Computed values

| compound | symmetry | theory | heat of formation [eV/atom] |
|---|---|---|---|
| RbK₅P₂ | P3m1 | r2SCAN-L | -0.3 |
| AuPd2AgSn2 | P3m1 | rMS-RPBEl | -0.3 |
| Ca₂TeF₂ | P3̄m1 | LDA | -3.1 |
| CaZnSe₂ | I4̄2d | WC | -1.2 |
| Zr₂GeC MAX phase | - | r2SCAN | -0.9 |
| TiRu5CoAl5 | I-4m2 | r2SCAN | -0.7 |
| SrCaY4O8 | F-43m | MS1 | -3.5 |
| Ti₃Co₂Cu₃ | P6̄2m | r2SCAN | -0.2 |